[LDA (VWN)] WAs (I41md), constrained to the TaAs lattice: density of electronic states g(E) within roughly 0.2 eV on either side of the Fermi level = 0.722 states/eV per atom, average vF = 3.644 10⁵ m/s
[hybrid DFT (HSE06)] ZrTi5O8 (Cmmm): density of electronic states g(E) within roughly 0.4 eV on either side of the Fermi level = 0.252 states/eV per atom